Ta2MoN3 (P-6m2) by GGA-PBEsol → formation energy -1.02 eV/atom
Nb8V2Mo (#12), (100) surface plane, t_film = 15.1 Å by r²SCAN+SOC → density of states within about 0.2 eV of the Fermi level 1.276 states/eV per atom